Calculated properties

Task: estimate the optB88-vdW//r²SCAN+rVV10 result for the reaction O-H* + HfI4 → O-HfI3* + HI at a full inhibitor layer of trimethoxy(propyl)silane (bound by Si(nPr)(OMe)3 + H* → SiC5H13O2* + CH4O; 2.8 per nm²) on a-SiO$_2$ (4.1 OH/nm²) (surface cell area 1.45 nm²) (remark: not checked against measurements; one patch of a glass that a learned potential made; the slab has a lower form).
Answer: transition-state energy (relative to the separated reactants) 1.31 eV, activation barrier (from the adsorbed state) 1.98 eV, shift of the transition-state energy by the inhibitor (inhibited less uninhibited surface, each at its best site) 2.17 eV, reaction energy (from the separated reactants to the adsorbed products) 1.30 eV and reaction energy (from the separated reactants to the separated products) 0.68 eV

Task: estimate the optB88-vdW//rev-vdW-DF2 result for Si(CH3)2(N(C(CH3)(NCH(CH3)2))(CH(CH3)2)) adsorbed on Cu(111) (remark: the same calculation in rev-vdW-DF2 missed its lab check).
Answer: formation energy (against CH4(g), NH3(g), SiH4(g) and H2(g)) 5.55 eV